Computed values

Meep, on r²SCAN run on Au4HfLu in P4/mmm, gap: HSE06, wavelength: 273, period: 110, width: 33, height: 165 finished: wire-grid polarisation extinction ratio for 273 nm light = 37.4 dB, WGP transmittance at 273 nm = 43 %